Calculated properties

With r2SCAN with HSE06 band edges, we obtain for praseodymium substituting for indium in Cu₂ZnIn₂S₅ in No. 8 (2a (0.6, 0, 0.6), allowed μi giving the lowest defect ΔHf) a formation energy at the VBM for charge state 0 of 1.27 eV and a formation energy at the VBM for charge state -1 of 3.34 eV. With r2SCAN+rVV10 with HSE06 band edges, we obtain for iodine-site fluorine (FI) in rhombohedral BiI3 in R-3 (in equilibrium with the phases into which the crystal would decompose) a formation energy at the VBM for charge state +2 of 1.18 eV, a formation energy at the VBM for charge state 0 of 0.62 eV, a formation energy at the VBM for charge state -1 of 3.52 eV and a formation energy at the VBM for charge state -2 of 5.50 eV. Calculations on silicon-site aluminum (AlSi) in GeSi3O8 in P3_221 (site 6c at 0.23 0.5 0.68, in the growth that favours it most) with r2SCAN with HSE06 band edges (remark: further charges may be stable) yield a formation energy at the VBM for charge state +2 of 1.87 eV, a formation energy at the VBM for charge state 0 of 1.78 eV and a formation energy at the VBM for charge state -1 of 4.21 eV. Calculations on a platinum interstitial defect (Pt_i) in α-GeTe in R3m (in the growth that favours it most) with r2SCAN+rVV10 with HSE06 band edges (remark: further charges may be stable) yield a formation energy at the VBM for charge state +2 of 2.79 eV and a formation energy at the VBM for charge state 0 of 2.12 eV. Calculations on calcium-site holmium (HoCa) in Ba3CaSi2 in Ibam (in the growth that favours it most) with r2SCAN with HSE06 band edges (remark: further charges may be stable) yield a formation energy at the VBM for charge state +1 of -0.27 eV and a formation energy at the VBM for charge state 0 of 0.07 eV. With r2SCAN+rVV10 with HSE06 band edges, we obtain for Mg on In's site in BiInS3 in P21/m (in the growth that favours it most) a formation energy at the VBM for charge state +1 of 0.78 eV and a formation energy at the VBM for charge state -1 of 1.36 eV. With r2SCAN with HSE06 band edges, we obtain for a native nitrogen interstitial (N_i) in orthorhombic MgGeN2 in Pna2_1 (in the growth that favours it most) a formation energy at the VBM for charge state +3 of 2.55 eV, a formation energy at the VBM for charge state +2 of 2.59 eV, a formation energy at the VBM for charge state +1 of 3.54 eV, a formation energy at the VBM for charge state 0 of 5.07 eV and a formation energy at the VBM for charge state -1 of 7.88 eV. Calculations on zinc-site aluminum (AlZn) in wurtzite-derived ZnSiN2 (in the growth that favours it most) with r2SCAN with HSE06 band edges yield a formation energy at the VBM for charge state +1 of -2.49 eV and a formation energy at the VBM for charge state 0 of 2.31 eV. With r2SCAN+rVV10 with HSE06 band edges, we obtain for a tellurium monovacancy (VTe) in stannite Cu2CdSnTe4 (in the growth that favours it most) (remark: further charges may be stable) a formation energy at the VBM for charge state 0 of 1.55 eV. Calculations on a silver monovacancy (VAg) in Ag3HfF7 in Cm (site 4b at 0.01 0.21 0.6, in the growth that favours it most) with r2SCAN with HSE06 band edges (remark: further charges may be stable) yield a formation energy at the VBM for charge state 0 of 0.05 eV and a formation energy at the VBM for charge state -1 of 2.02 eV. With r2SCAN with HSE06 band edges, we obtain for interstitial H in YCuOSe in P4/nmm (in the growth that favours it most) a formation energy at the VBM for charge state +1 of 1.12 eV, a formation energy at the VBM for charge state 0 of 2.17 eV and a formation energy at the VBM for charge state -1 of 3.35 eV. Calculations on interstitial Sr in Sr2In2O5 in C2/m (in the growth that favours it most) with r2SCAN with HSE06 band edges (remark: further charges may be stable) yield a formation energy at the VBM for charge state +2 of -1.35 eV.